DFT results

compound; symmetry; case; method; remark; result
Ca2Zn4S5Se; P3m1; -; DFT-PBEsol; without LO-TO splitting; highest Γ-point phonon frequency 381 cm⁻¹
Pb₃Zn₂Se₅; R3m; biaxial ε_∥ = +2%, (0001) plane; DFT-HSE06; -; theoretical min. direct gap 1.261 eV
CoFePt₂; I4̄m2; -; PET-OMat-S (machine-learned potential); not the ground state; lowest optical phonon frequency at Γ (imaginary shown as negative) 124.1 cm⁻¹
K₂ZnSiS₄; I4̄; -; DFT-PBEsol; -; "lowest optical phonon frequency at Γ (imaginary shown as negative) 66.31 cm⁻¹; average electronic part of the relative permittivity 4.515; static refractive index n(0) averaged over directions 2.125; double refraction (n_e − n_o) -0.082"
Ni₂Ga; I4/mcm; at 8 GPa; DFT-HSE06; -; volume per atom 12 Å^3/atom
Ti₃CuN₂; P6₃/mmc; -; DFT-r2SCAN; -; theoretical bandgap 0.0 eV
ScAg₃As₂O₈; C2/m; at 8 GPa; vdW-DF-C09; -; theoretical bandgap 1.0 eV
NbHfS4; P-6m2; -; rVV10; -; "second-order elastic constant C33 45.99 GPa; second-order elastic constant C44 5.34 GPa; ν (Hill average) 0.312"
Ba₄HfGe₃O₁₂; P4/mmm; -; WC; doubtful: it includes the strain energy of another functional's geometry; enthalpy of formation -2.6 eV per atom
Cr2MoVN4; P3m1; +1.6% biaxial strain in the (0001) plane; PBEsol+DMFT; -; "largest paramagnetic-state d-shell local moment at long times 0.816 μB; maximum equal-time d-shell moment 2.070 μB; mass enhancement factor 1.584"
TaMo₄; I4/m; biaxial ε_∥ = +1.2%, (001) plane; CHGNet 0.3.0 (machine-learned potential); -; lowest optical phonon frequency at Γ (imaginary shown as negative) 51.90 cm⁻¹
UCdNAs; R3̄m; -; DFT-r2SCAN; doubtful; volume per atom 19 Å^3/atom
SrLaPSe; R3m; -; MS2; -; volume per atom 29 Å^3/atom
MgHgZn₂S₄; P4̄m2; -; DFT-HSE06; -; "crystallographic density D_x 4.557 g/cm3; mean distance to the closest neighbouring atom 2.398 Å; unit-cell parameter a 3.954 Å; cell length c 11.28 Å; ⟨d⟩ from the S site to its 4 NNs 2.430 Å"
Li₂ZnBr₃Cl; Cm; -; DD-r2SCANH+SOC; -; theoretical bandgap 6.8 eV
ordered Zn₀.₅Hg₀.₅Te; P3m1; biaxial ε_∥ = -1.5%, (112̄0) plane; DFT-r2SCAN; -; volume per atom 31 Å^3/atom
Ta₃Ge₂Sn; P3m1; -; PET-OMat-S (machine-learned potential); -; volume per atom 22 Å^3/atom
SrCaMgAsSb; Cmc2₁; -; PET-OMAD-S (machine-learned potential); -; compression modulus 38 GPa
Bi2O2Se; I4/mmm; -; DFT-r2SCAN; -; theoretical bandgap 0.8 eV
MgPbF6; R-3; -; TASK; -; theoretical min. direct gap 4.887 eV
SrAg₂PbCl₆; R3̄; [11̄00] axis strained by +1.5%, remaining dimensions unchanged; DFT-HSE06; -; lowest optical phonon frequency at Γ (imaginary shown as negative) 10.43 cm⁻¹
MgYZn₂In; F222; -; DFT-PBEsol; -; "mean density of states in a window of roughly ±0.4 eV centred on E_F 0.472 states/eV per atom; max. Γ phonon freq. (computed cell) 286.9 cm⁻¹"
TiCu2; Fd-3m; -; PBEsol+SOC; doubtful: it includes the strain energy of another functional's geometry; total energy with respect to the P6/mmm structure 95.71 meV/atom
Tl3In2I5; C2/m; -; DFT-PBEsol; without LO-TO splitting; highest Γ-point phonon frequency 77 cm⁻¹
CuNb₂Sb₃; P4̄m2; -; DFT-HSE06; without LO-TO splitting; highest Γ-point phonon frequency 229 cm⁻¹
VFeSb; P63/mmc; -3% uniaxial strain along [1-100]; HISS; -; mean density of states in a window of roughly ±0.2 eV centred on E_F 0.385 states/eV per atom
FeB-type HfB; Pnma; -; optB88-vdW; -; volume per atom 13 Å^3/atom
Sc₂GaAlN₄; P4/mmm; at 1.5 GPa; WC; -; volume per atom 10 Å^3/atom
ScAgCuZn; F4̄3m; -; rMS-RPBEl; -; "mean density of states in a window of roughly ±0.2 eV centred on E_F 0.567 states/eV per atom; average Fermi velocity 5.561 10⁵ m/s"
CsAuHgTe₂; Cmme; -; DFT-PBEsol; without LO-TO splitting; highest Γ-point phonon frequency 197 cm⁻¹
NaAuS3; C2/c; -; DFT-HSE06; -; enthalpy of formation -0.4 eV per atom
infinite-layer SrCuO₂; -; [100] axis strained by +2.25%, remaining dimensions unchanged; DFT-HSE06; -; "mean density of states in a window of roughly ±0.2 eV centred on E_F 0.144 states/eV per atom; energy relative to the unstrained structure 4.845 meV/atom; tension-positive uniaxial stress 5.032 GPa"